Simulation summary

PET-MAD-S 1.6 (machine-learned potential) run on Pb2ZrNbO6 (Fm-3m), +0.8% biaxial strain in the (001) plane finished: E_strained − E_unstrained = 2.026 meV atom⁻¹, mean in-plane normal stress in the tension-positive convention = 2.871 GPa